Crystal & Space group & Theory & Remark & ΔE$_{mix}$ vs. P1 Rb$_{2}$Sb$_{2}$STe$_{3}$ and P1 Cs$_{2}$Sb$_{2}$STe$_{3}$ [meV/atom] \\
\hline
CsRbSb2STe3 & P1 & PBE0-1/3 & doubtful: it includes the strain energy of another functional's geometry & -3.656 \\